Computed values

compound, space group, theory, crystal density [g cm⁻³], E_compound − E_competing phases [meV per atom], cohesive energy (E_coh) [eV atom⁻¹], electronic density of states at the Fermi level N(EF) [per eV per atom]
tetragonal PdLi2H2, "I4/mmm, no. 139", r²SCAN, 4.14, -27, 2.85, 0.07